[DFT-LDA] oxygen-deficient Al-doped rutile TiO2 (2 Ti-site Al and 1 O vacancy in 8 f.u.), pseudomorphic (101) film on SnO2, lowest-energy arrangement identified, space group P1, parent rutile axes, single-domain constant-strain response at 0 K (remark: the same calculation in r2SCAN+rVV10 missed its lab check; the cell is polar, so this may be a frozen ferroelectric's response; undoped rutile TiO2 comes out much too soft): lowest principal static permittivity = 18.4, middle principal static permittivity = 41.6, highest principal static permittivity = 133
[r2SCAN+rVV10 with PBEsol's Born charges and ε∞] perovskite-phase SrTiO3 with Nb occupying 1 of the Ti sites and N occupying 1 of the O sites in 4 formula units, minimum-energy configuration among those sampled, fully optimized, P4 symmetry, a ≤ b ≤ c in pseudocubic notation, monodomain, clamped-cell response at 0 K (remark: this method missed its lab check; a very soft mode makes the permittivity uncertain along one axis; functionals disagree on whether it's polar; the cell is polar, so this may be a frozen ferroelectric's response; omits the quantum motion that keeps real SrTiO3 non-polar): lowest principal static permittivity = 39.4, middle principal static permittivity = 276, highest principal static permittivity = 276